Computed values

[PBEsol at r2SCAN's lattice] 4H-SiC [P63mc], B on C's site next to S on C's site, 4H polytype, charge 0, C1 but nearly Cs symmetry: mean separation of the defect's boron atom from 4 neighbouring silicon atoms = 1.903 Å